Calculated properties

## CuRbH2F8 in C2/m
r²SCAN results
mean Bader basin volume (Rb): 26.4 Å³
mean Bader basin volume (Cu): 5.8 Å³
mean Bader basin volume (H): 1.0 Å³
mean Bader basin volume (F): 15.4 Å³

## NbAmCu2Ra2O8 in P4/mmm
r²SCAN+U results
field gradient Vzz (Nb): -8.23 ×10²¹ V/m²
field gradient's asymmetry (Nb): 0.00
quadrupole coupling size (Nb): 63.6 MHz
highest NQR line (Nb): 10.6 MHz

## GaTiY2N in P4/mmm
r²SCAN results
magnetisation: 0.21 T
spin polarisation at Fermi level: -1 %

## CdPd2(PO4)2 in Fddd
r²SCAN results
mean Bader charge (Cd): 1.47 e
mean Bader charge (Pd): 1.02 e
mean Bader charge (P): 3.86 e
mean Bader charge (O): -1.41 e

## SnLa6P2Se3 in C2/m
r²SCAN+rVV10 results
colour CIELAB (L*): 57
colour CIELAB (a*): -1
colour CIELAB (b*): -8
colour CIELAB (C*): 8

## C14H28Cu2O20 in P-1
r²SCAN+rVV10 results
shear modulus: 14.9 GPa
Young's modulus: 38.9 GPa
Poisson ratio: 0.31
density: 2.04 g/cm³
hydrostatic bulk modulus: 31.3 GPa
universal anisotropy index: 0.86

## InAuAg2Ba in Imm2
r²SCAN results
quadrupole coupling size (In): 167 MHz
highest NQR line (In): 27.8 MHz

## Ti7Bi2 in P-62m
r²SCAN results
volume: 19.4 Å³/atom

## CaMg3Zn3 in P21/m
r²SCAN results
interband ε2 (3 eV): 7.7
interband ε2 (5 eV): 2.6

## PdSrGeSi2 in I4mm
r²SCAN results
mean Bader basin volume (Sr): 17.9 Å³
mean Bader basin volume (Pd): 22.1 Å³
mean Bader basin volume (Ge): 21.4 Å³
mean Bader basin volume (Si): 17.7 Å³

## Mg2V4O9 in C2/c
r²SCAN+U results
states at the Fermi level per eV per atom of its element (V 3d): 0.39
states at the Fermi level per eV per atom of its element (O 2p): 0.050

## TaF5 in Pnma
r²SCAN+rVV10 results
electrons per atom (filled shells, Ta 5d): 2.0
band centre from the valence band top (filled shells, Ta 5d): -2.78 eV
electrons per atom (filled shells, F 2p): 5.5
band centre from the valence band top (filled shells, F 2p): -1.44 eV